Calculated properties

When Ni3Pt5Si4 (C2) is calculated with LAK (remark: doubtful: it includes the strain energy of another functional's geometry), the energy difference ΔE with respect to the I-42m arrangement having 75% dissimilar-atom pairs is 33.02 meV per atom.